[r²SCAN] amorphous InGaZnO_x (In/Ga/Zn molar ratio 1/4/1), Ga atom (bonded to 4 O; to 5 O without the defect; 2.37 Å from the defect) at an O vacancy holding one H (charge -1; as H on metal; the missing O was bonded to 3 Ga and 1 Zn; nearest metals Ga at 1.5 Å, Ga at 1.8 Å, Zn at 2.2 Å, Ga at 2.4 Å and Zn at 3.4 Å) (remark: not checked against measurements; a learned potential made the glass; it may ionize in a larger cell; metals trap two of the electrons, and in HSE06 such forms are almost never as stable as charge +1; without the cell's charged background, about 0.2 eV higher per unit of positive charge; with the core hole its sign may differ): initial-state Ga 1s binding energy relative to the average for gallium in the defect-free film = -0.02 eV, Ga 1s binding energy shift in the initial-state approximation, relative to the same atom without the defect = 0.01 eV
[r²SCAN] amorphous InGaZnO_x (In/Ga/Zn molar ratio 2/3/1), Ga atom (bonded to 4 O; 3.19 Å from the defect) at interstitial H (charge -1; as H on metal; nearest metals Zn at 1.6 Å, Ga at 1.7 Å, Ga at 3.2 Å, Ga at 3.5 Å and Zn at 3.6 Å) (remark: not checked against measurements; a learned potential made the glass; usually not the lowest form at this charge; without the cell's charged background, about 0.2 eV higher per unit of positive charge; with the core hole its sign may differ): initial-state Ga 1s binding energy relative to the average for gallium in the defect-free film = -0.38 eV, Ga 1s binding energy shift in the initial-state approximation, relative to the same atom without the defect = -0.38 eV
[r²SCAN] Ga-Zn-O in the amorphous phase (Ga:Zn at. ratio 5:1), Ga atom (with a share of the trapped electrons; neighbours O at 1.88, 1.95 and 1.97 Å; nearest metal Ga at 2.41 Å; 2.88 Å from the defect) at interstitial H (charge -1; as a hydroxyl; nearest metals Ga at 2.5 Å, Zn at 2.5 Å, Ga at 2.6 Å, Ga at 2.7 Å and Ga at 2.9 Å) (remark: not checked against measurements; a learned potential made the glass; metals trap two of the electrons; without the cell's charged background, about 0.2 eV higher per unit of positive charge; with the core hole its sign may differ): initial-state Ga 1s binding energy relative to the average for gallium in the defect-free film = -0.05 eV, Ga 1s binding energy shift in the initial-state approximation, relative to the same atom without the defect = 0.14 eV
[r²SCAN] amorphous InGaZnO_x (In/Ga/Zn molar ratio 1/3/2), Ga atom (bonded to 4 O; to 5 O without the defect; 3.29 Å from the defect) at an O vacancy (charge 0; the missing O was bonded to 2 In, 1 Ga and 1 Zn; nearest metals In at 1.8 Å, Zn at 1.9 Å, In at 2.3 Å, Zn at 3.2 Å and Ga at 3.2 Å) (remark: not checked against measurements; a learned potential made the glass; includes a lasting rearrangement of the glass; with the core hole its sign may differ): initial-state Ga 1s binding energy relative to the average for gallium in the defect-free film = 0.03 eV, Ga 1s binding energy shift in the initial-state approximation, relative to the same atom without the defect = 0.10 eV
[r²SCAN] Ga-Zn-O in the amorphous phase (Ga:Zn at. ratio 2:1), Ga atom (bonded to 4 O; 3.14 Å from the defect) at interstitial H (charge +1; as a hydroxyl; nearest metals Ga at 2.3 Å, Ga at 2.6 Å, Ga at 2.7 Å, Ga at 3.1 Å and Ga at 3.3 Å) (remark: not checked against measurements; a learned potential made the glass; includes a lasting rearrangement of the glass; without the cell's charged background, about 0.2 eV higher per unit of positive charge; with the core hole its sign may differ): initial-state Ga 1s binding energy relative to the average for gallium in the defect-free film = 0.10 eV, Ga 1s binding energy shift in the initial-state approximation, relative to the same atom without the defect = 0.21 eV
[r²SCAN] amorphous Ga2O3, Ga atom (bonded to 5 O; to 4 O without the defect; 3.15 Å from the defect) at an O vacancy (charge 0; the missing O was bonded to 3 Ga; nearest metals Ga at 2.1 Å, Ga at 2.1 Å, Ga at 2.3 Å, Ga at 3.0 Å and Ga at 3.2 Å) (remark: not checked against measurements; a learned potential made the glass; with the core hole its sign may differ): initial-state Ga 1s binding energy relative to the average for gallium in the defect-free film = -0.29 eV, Ga 1s binding energy shift in the initial-state approximation, relative to the same atom without the defect = -0.22 eV
[r²SCAN] amorphous InGaZnO_x (In/Ga/Zn molar ratio 2/1/1), Ga atom (neighbours O at 1.82, 1.88, 1.91 and 1.94 Å; nearest metal Zn at 2.89 Å; 2.55 Å from the defect) at interstitial H (charge +1; as a hydroxyl; nearest metals In at 2.5 Å, In at 2.5 Å, Ga at 2.5 Å, Ga at 2.5 Å and In at 2.9 Å) (remark: not checked against measurements; a learned potential made the glass; without the cell's charged background, about 0.2 eV higher per unit of positive charge; with the core hole its sign may differ): initial-state Ga 1s binding energy relative to the average for gallium in the defect-free film = 0.85 eV, Ga 1s binding energy shift in the initial-state approximation, relative to the same atom without the defect = 0.42 eV
[r²SCAN] In-Ga-O in the amorphous phase (In:Ga at. ratio 1:5), Ga atom (neighbours O at 1.79, 1.88, 1.89 and 2.00 Å; nearest metal Ga at 3.01 Å), quenched structure 4, no defects (remark: not checked against measurements; a learned potential made the glass): initial-state Ga 1s binding energy relative to the average for gallium in the defect-free film = 0.04 eV
[r²SCAN] Ga-Zn-O in the amorphous phase (Ga:Zn at. ratio 1:2), Ga atom (bonded to 4 O; 3.02 Å from the defect) at an O vacancy holding one H (charge +1; as H on metal; the missing O was bonded to 1 Ga and 3 Zn; nearest metals Zn at 1.8 Å, Zn at 1.9 Å, Zn at 2.8 Å, Ga at 3.0 Å and Zn at 3.2 Å) (remark: not checked against measurements; a learned potential made the glass; includes a lasting rearrangement of the glass; without the cell's charged background, about 0.2 eV higher per unit of positive charge; with the core hole its sign may differ): initial-state Ga 1s binding energy relative to the average for gallium in the defect-free film = 0.32 eV, Ga 1s binding energy shift in the initial-state approximation, relative to the same atom without the defect = -0.13 eV
[r²SCAN] Ga-Zn-O in the amorphous phase (Ga:Zn at. ratio 1:5), Ga atom (bonded to 4 O; 3.43 Å from the defect) (the higher in shift of 2 such) at interstitial H (charge -1; as a hydroxyl; nearest metals Ga at 2.3 Å, Zn at 2.6 Å, Zn at 2.7 Å, Ga at 2.7 Å and Ga at 3.4 Å) (remark: not checked against measurements; a learned potential made the glass; metals trap two of the electrons, and in HSE06 such forms are almost never as stable as charge +1; without the cell's charged background, about 0.2 eV higher per unit of positive charge; with the core hole its sign may differ): initial-state Ga 1s binding energy relative to the average for gallium in the defect-free film = -0.01 eV, Ga 1s binding energy shift in the initial-state approximation, relative to the same atom without the defect = 0.10 eV
[r²SCAN] Ga-Zn-O in the amorphous phase (Ga:Zn at. ratio 1:1), Ga atom (neighbours O at 1.83, 1.88 and 1.90 Å; H at 1.56 Å; nearest metal Zn at 3.03 Å; 1.56 Å from the defect) at interstitial H (charge -1; as H on metal; nearest metals Ga at 1.6 Å, Zn at 2.1 Å, Ga at 2.9 Å, Zn at 3.0 Å and Zn at 3.3 Å) (remark: not checked against measurements; a learned potential made the glass; usually not the lowest form at this charge; without the cell's charged background, about 0.2 eV higher per unit of positive charge; with the core hole its sign may differ): initial-state Ga 1s binding energy relative to the average for gallium in the defect-free film = -0.16 eV, Ga 1s binding energy shift in the initial-state approximation, relative to the same atom without the defect = -0.26 eV
[r²SCAN] amorphous InGaZnO_x (In/Ga/Zn molar ratio 1/2/1), Ga atom (bonded to 4 O; 3.19 Å from the defect) at interstitial H (charge -1; as H on metal; nearest metals Ga at 1.6 Å, Zn at 2.6 Å, Ga at 2.8 Å, Zn at 2.9 Å and In at 3.0 Å) (remark: not checked against measurements; a learned potential made the glass; usually not the lowest form at this charge; includes a lasting rearrangement of the glass; without the cell's charged background, about 0.2 eV higher per unit of positive charge; with the core hole its sign may differ): initial-state Ga 1s binding energy relative to the average for gallium in the defect-free film = -0.04 eV, Ga 1s binding energy shift in the initial-state approximation, relative to the same atom without the defect = -0.14 eV
[r²SCAN] amorphous InGaZnO4 (cooled at 3 K/ps), Ga atom (bonded to 5 O; 3.23 Å from the defect) at interstitial H (charge -1; as a hydroxyl; nearest metals Ga at 2.4 Å, Ga at 2.4 Å, Zn at 2.6 Å, Ga at 3.2 Å and Ga at 3.3 Å) (remark: not checked against measurements; a learned potential made the glass; it may ionize in a larger cell; metals trap two of the electrons, and in HSE06 such forms are almost never as stable as charge +1; without the cell's charged background, about 0.2 eV higher per unit of positive charge; with the core hole its sign may differ): initial-state Ga 1s binding energy relative to the average for gallium in the defect-free film = -0.14 eV, Ga 1s binding energy shift in the initial-state approximation, relative to the same atom without the defect = 0.12 eV
[r²SCAN] In-Ga-O in the amorphous phase (In:Ga at. ratio 3:1), Ga atom (bonded to 5 O; 3.61 Å from the defect) at an O vacancy (charge 0; the missing O was bonded to 3 In; nearest metals In at 1.6 Å, In at 2.2 Å, In at 2.6 Å, In at 2.8 Å and Ga at 3.0 Å) (remark: not checked against measurements; a learned potential made the glass; with the core hole its sign may differ): initial-state Ga 1s binding energy relative to the average for gallium in the defect-free film = 0.02 eV, Ga 1s binding energy shift in the initial-state approximation, relative to the same atom without the defect = -0.05 eV
[r²SCAN] amorphous InGaZnO_x (In/Ga/Zn molar ratio 3/1/2), Ga atom (with a share of the trapped electrons; neighbours O at 1.88, 1.90 and 1.93 Å; nearest metal Zn at 2.41 Å; 2.97 Å from the defect) at interstitial H (charge -1; as a hydroxyl; nearest metals Ga at 2.3 Å, In at 2.6 Å, In at 2.8 Å, In at 2.8 Å and Ga at 3.0 Å) (remark: not checked against measurements; a learned potential made the glass; it may ionize in a larger cell; metals trap two of the electrons, and in HSE06 such forms are almost never as stable as charge +1; without the cell's charged background, about 0.2 eV higher per unit of positive charge; with the core hole its sign may differ): initial-state Ga 1s binding energy relative to the average for gallium in the defect-free film = -0.18 eV, Ga 1s binding energy shift in the initial-state approximation, relative to the same atom without the defect = 0.01 eV
[r²SCAN] amorphous InGaZnO_x (In/Ga/Zn molar ratio 1/3/6), Ga atom (bonded to 4 O; 3.96 Å from the defect) at an O vacancy with one H 2.4 Å away (charge -1; as H on metal; the missing O was bonded to 2 In, 1 Ga and 1 Zn; the metals nearest to the vacant site are In at 1.7 Å, Ga at 1.9 Å, Zn at 2.3 Å, In at 2.6 Å and Zn at 3.4 Å) (remark: not checked against measurements; a learned potential made the glass; it may ionize in a larger cell; metals trap two of the electrons, and in HSE06 such forms are almost never as stable as charge +1; without the cell's charged background, about 0.2 eV higher per unit of positive charge; with the core hole its sign may differ): initial-state Ga 1s binding energy relative to the average for gallium in the defect-free film = 0.08 eV, Ga 1s binding energy shift in the initial-state approximation, relative to the same atom without the defect = -0.03 eV
[r²SCAN] In-Ga-O in the amorphous phase (In:Ga at. ratio 2:1), Ga atom (neighbours O at 1.87, 1.89, 1.95 and 1.98 Å; H at 1.93 Å; nearest metal In at 3.03 Å; 1.93 Å from the defect) at an O vacancy with one H 2.6 Å away (charge -1; as H on metal; the missing O was bonded to 3 In and 1 Ga; the metals nearest to the vacant site are In at 1.7 Å, Ga at 2.2 Å, In at 2.2 Å, Ga at 2.5 Å and Ga at 3.5 Å) (remark: not checked against measurements; a learned potential made the glass; metals trap two of the electrons, and in HSE06 such forms are almost never as stable as charge +1; without the cell's charged background, about 0.2 eV higher per unit of positive charge; with the core hole its sign may differ): initial-state Ga 1s binding energy relative to the average for gallium in the defect-free film = 0.49 eV, Ga 1s binding energy shift in the initial-state approximation, relative to the same atom without the defect = 0.56 eV
[r²SCAN] amorphous InGaZnO_x (In/Ga/Zn molar ratio 3/2/1), Ga atom (bonded to 4 O; 3.16 Å from the defect) at an O vacancy with one H 2.9 Å away (charge -1; as H on metal; the missing O was bonded to 1 In, 1 Ga and 2 Zn; the metals nearest to the vacant site are Ga at 1.7 Å, In at 1.9 Å, Zn at 2.2 Å, Zn at 2.3 Å and In at 3.6 Å) (remark: not checked against measurements; a learned potential made the glass; it may ionize in a larger cell; metals trap two of the electrons, and in HSE06 such forms are almost never as stable as charge +1; without the cell's charged background, about 0.2 eV higher per unit of positive charge; with the core hole its sign may differ): initial-state Ga 1s binding energy relative to the average for gallium in the defect-free film = 0.34 eV, Ga 1s binding energy shift in the initial-state approximation, relative to the same atom without the defect = -0.11 eV
[r²SCAN] In-Ga-O in the amorphous phase (In:Ga at. ratio 1:1), Ga atom (bonded to 4 O; 3.71 Å from the defect) at an O vacancy holding two H (charge +2; as one H on metal and a hydroxyl; the missing O was bonded to 2 In and 1 Ga; nearest metals Ga at 1.8 Å, In at 2.3 Å, In at 2.9 Å, In at 3.7 Å and Ga at 3.7 Å) (remark: not checked against measurements; a learned potential made the glass; without the cell's charged background, about 0.2 eV higher per unit of positive charge; with the core hole its sign may differ): initial-state Ga 1s binding energy relative to the average for gallium in the defect-free film = -0.14 eV, Ga 1s binding energy shift in the initial-state approximation, relative to the same atom without the defect = -0.06 eV
[r²SCAN] In-Ga-O in the amorphous phase (In:Ga at. ratio 1:2), Ga atom (bonded to 4 O; 2.49 Å from the defect) at interstitial H (charge -1; as H on metal; nearest metals In at 1.8 Å, Ga at 2.3 Å, Ga at 2.5 Å, In at 3.0 Å and In at 3.1 Å) (remark: not checked against measurements; a learned potential made the glass; usually not the lowest form at this charge; without the cell's charged background, about 0.2 eV higher per unit of positive charge; with the core hole its sign may differ): initial-state Ga 1s binding energy relative to the average for gallium in the defect-free film = -0.01 eV, Ga 1s binding energy shift in the initial-state approximation, relative to the same atom without the defect = -0.09 eV